Calculated properties

Task: estimate the HSE03 result for a (11-20) slab of TiTaNb<sub>2</sub>C<sub>3</sub> in R3m (thickness t = 4.7 Å).
Answer: work function 3.71 eV

Q: What does DFT-PBEsol give for a (110) slab of Ce<sub>2</sub>Si<sub>7</sub> in Cmmm (thickness t = 5.7 Å)?
A: The work function is 3.99 eV.

Task: estimate the DFT-PBEsol result for a (010) slab of Sr<sub>2</sub>CuGe<sub>2</sub> (thickness ≈ 9 Å, indices referred to the ordered cell).
Answer: work function 2.91 eV

Q: What does DFT (r2SCAN) give for a (110) slab of NbCu<sub>2</sub> (approximately 10 Å thick, {100} in cubic notation, with silver replacing the outermost copper)?
A: The work function is 4.57 eV.

Q: What does DFT-PBEsol give for P substituting for O in a sheet of OsTlOCl4 (1 in 4)?
A: The work function is 6.27 eV.

Task: estimate the DFT (LDA) result for a (10-10) slab of Sc<sub>4</sub>Ag<sub>2</sub>InAl in R-3m (thickness t = 7.0 Å).
Answer: work function 3.81 eV

Task: estimate the DFT (r2SCAN) result for a (110) slab of CaAg<sub>2</sub>In in Fm-3m (thickness t = 9.8 Å) (remark: doubtful).
Answer: work function 3.19 eV

Task: estimate the rev-vdW-DF2 result for the (100) surface of Ba2TaS2Se2 in I4/mmm (7.2 Å film).
Answer: work function 3.34 eV

Q: What does hybrid DFT (HSE06) give for a (001) slab of Mg<sub>3</sub>PdIn (thickness: approx. 9 Å, indexing: ordered cell, substitution: Sn for outermost In) (remark: doubtful)?
A: The work function is 4.16 eV.

Task: estimate the DFT-PBEsol result for the (110) surface of CuIn2Sn2 in C2/c (11.2 Å film).
Answer: work function 4.13 eV

Task: estimate the DFT (r2SCAN) result for a (110) slab of TiMnIrZn in F-43m (thickness t = 8.5 Å) (remark: doubtful).
Answer: work function 4.58 eV

Q: What does hybrid DFT (HSE06) give for a (100) slab of Sr<sub>2</sub>Ga<sub>3</sub> in Fdd2 (thickness t = 7.8 Å)?
A: The work function is 2.55 eV.

Task: estimate the DFT-PBEsol result for a (110) slab of Heusler YAu<sub>2</sub>In in Fm-3m (thickness t = 9.7 Å).
Answer: work function 3.89 eV

Q: What does DFT (LDA) give for the (100) surface of In4SbSe3 in I4/mmm (8.8 Å film)?
A: The work function is 4.55 eV.

Task: estimate the r²SCAN+SOC result for a (110) slab of Y<sub>3</sub>ScAg<sub>2</sub> in P4/mmm (thickness t = 10.1 Å).
Answer: work function 3.12 eV

Q: What does hybrid DFT (HSE06) give for the (001) surface of Nb8Fe in Fmmm (6.8 Å film)?
A: The work function is 4.68 eV.